Calculated properties

AMSET without the carriers' screening of phonons (r2SCAN's bands fitted to HSE06's, with spin-orbit coupling) predicts that BaSnGe3O9 (space group P-6c2, #188) has an n-type carrier mobility at 900 K computed with AMSET of 6 cm² V⁻¹ s⁻¹, an AMSET-calculated power factor (PF) at 900 K, maximised over electron concentration of 1.9 μW/(cm K²), an n-type Seebeck coefficient S (10¹⁹ cm⁻³, 900 K, AMSET) of -315 μV/K, a maximum n-type thermoelectric figure of merit at 900 K for an assumed κ_L of 0.14, an electron mobility μ_e at 900 K along the second-highest-mobility axis (AMSET) of 6 cm² V⁻¹ s⁻¹ and an intrinsic electron–polar-phonon scattering rate at 900 K of 699.4 per ps.